{"compound": "gaseous SnBrI", "system": "name: bromoiodotin", "method": "G0W0@ωB97X-D3(BJ)//ωB97X-D3(BJ)", "remark": "not checked against measurements", "binding energy of occupied level 8 (counted from the highest, with levels of like energy grouped) [eV]": 23.7}
{"compound": "hexagonal niobium silicide (NbSi2)", "space_group": "P6_222, No. 180", "system": "free-standing (0001) slab, 0.22 nm thick,, 1 atom thick, at 300 K, current in the [11-20] direction", "method": "r2SCAN meta-GGA", "remark": "not checked against measurements; magnetic here, unlike the bulk, perhaps spuriously; another spin state competes", "ballistic conductance per width [G₀/nm]": 4.07, "ballistic conductance per cross-sectional area [×10¹⁵ S/m²]": 1.44, "ratio to the bulk's ballistic conductance per area": 4.01, "ratio to the bulk's conductivity (at the same constant relaxation time)": 6.30, "share of the ballistic conductance in the majority spin channel [%]": 30}
{"compound": "Hf0.5Zr0.5O2:Er (Pca2₁, 6.25% cation-site substitution, 1.56% of O sites vacant for charge balance)", "system": "on a (111) polar-phase template at +2% epitaxial strain, in its own energetically favored orientation, one Hf15Zr15Er2O63 quasirandom configuration", "method": "r²SCAN+rVV10", "remark": "not checked against measurements", "shortest edge of the pseudocubic cell [Å]": 5.098, "middle edge of the pseudocubic cell [Å]": 5.124, "longest edge of the pseudocubic cell [Å]": 5.301}
{"compound": "Si32C16O48H32 model of organosilicate glass (SiCOH) in which one bridge in four is CH2", "system": "reaction Si-O + CH3OH → Si-OCH3 + H-O of one molecule with one Si-O bond, for one 1.63 Å Si–O bond chosen for its low-energy transition state, attacked Si coordinated by 4 O, leaving O by 2 Si, Si–O–Si angle 134°", "method": "r²SCAN+rVV10", "remark": "barely checked against measurements; the glass is a bond-switching model; probably about 0.2 eV too low, to judge by coupled cluster on molecules", "transition-state energy (relative to the free gas and the empty glass) [eV]": 0.78, "activation barrier (from the molecule's lowest state beside the bond) [eV]": 1.37}
{"compound": "fluorinated m-HfO2(-111) at a coverage of 18.3 F atoms nm⁻²", "system": "surface Hf atom (bonded to 4 F and 4 O; 2.3 Å below the adsorbate-free surface's top heavy atom) beside intact adsorbed AlMe2Cl, surface coverage 0.76 nm⁻²", "method": "HSE06 ΔSCF on r²SCAN+rVV10 geometries", "remark": "its lab check passed, but had no case like this; the surface is metastable, as it has a lower form; a bond of the surface opens; less sure, as electrons probably drifted into a level that the hole pulls down; less sure for a transition metal in a compound", "core-level Hf 4f7/2 binding-energy shift (relative to the substrate's own line) [eV]": 1.24}
{"compound": "clean Cu(111)", "system": "ordered monolayer of the phosphonic acid C12H27O3P (R-PO(OH)2 → RPO3* + H2, R = dodecyl), molecular coverage 5.21 nm⁻², 2 per periodic cell", "method": "optB88-vdW on rev-vdW-DF2 geometries", "remark": "not checked against measurements; the molecules pull a cation off the surface, and may etch it", "reaction energy per molecule (from the uncoated surface and the gas, negative if favourable) [eV]": -1.99}
{"compound": "HCOOH* → CHOH* + O* on Rh(211) precovered with 2.8 CH2CHCH2/nm²", "system": "cell cross-section 1.07 nm^2", "method": "rev-vdW-DF2", "remark": "this method missed its lab check on clean surfaces' barriers; the layer rearranges into a higher form than its reference, and a lower one may exist; the barrier may be too high, as the path starts above the reactants' lowest state", "reverse activation barrier from the separately adsorbed products [eV]": 0.90}
{"compound": "4H-SiC(11-20) with 3.7 Cl per nm² adsorbed onto the initially bare surface", "system": "reaction 1/2 Cl2(g) → Cl(surface), 1.07 nm^2 surface supercell", "method": "RPBE//r²SCAN+rVV10", "remark": "r2SCAN+rVV10 missed its lab check on metals", "mean reaction energy (from zero up to this coverage) [eV]": -1.82, "mean reaction energy (from 1.9 per nm² up to this coverage) [eV]": -1.79}
{"compound": "the reaction Ir(EtCp)(cod)* + O* → Ir(EtCp)* + cyclo[CH(O)CH2CH2CHCHCH2CH2CH]* on Ir(111) precovered with 5.0 O per nm²", "system": "1.61 nm² cell, cod: 1,5-cyclooctadiene", "method": "harmonic transition-state theory on optB88-vdW//rev-vdW-DF2", "remark": "the same calculation in rev-vdW-DF2 missed its lab check on clean surfaces' barriers; DFT didn't follow the whole path; may be too fast, as any rise to the separated fragments isn't counted", "log10 of the forward rate constant in s⁻¹ (200 °C, per site at unit coverages)": -7.3, "log10 of the forward rate constant in s⁻¹ (300 °C, per site at unit coverages)": -3.5, "log10 of the forward rate constant in s⁻¹ (400 °C, per site at unit coverages)": -0.9}
{"compound": "anatase TiO2 co-doped with 1 Zn and 2 Ta on Ti sites per 16 formula units", "system": "lowest-energy configuration found, relaxed to zero stress, space group P-4m2", "method": "r²SCAN+rVV10", "remark": "not checked against measurements", "mean bond length of Ti [Å]": 1.946, "effective coordination number of Ti": 5.9, "mean bond length of Zn [Å]": 2.026, "effective coordination number of Zn": 5.4, "mean bond length of Ta [Å]": 1.971, "effective coordination number of Ta": 5.9}
{"compound": "Ta(CH3O)(NH2)* → Ta(CH3OH)(NH)* on the N-terminated ε-TaN(10-11) surface", "method": "RPBE//rev-vdW-DF2", "activation barrier from the adsorbed reactant [eV]": 1.88}
{"compound": "amorphous indium-gallium oxide (3:1 In:Ga)", "system": "O atom (bonded to 2 In and 1 Ga at 1.86 to 2.19 Å), pristine, quenched model 5", "method": "r2SCAN meta-GGA", "remark": "such values missed their lab check; a learned potential made the glass", "quadrupole coupling C_Q of ¹⁷O [MHz]": 3.94, "field-gradient asymmetry η": 0.75}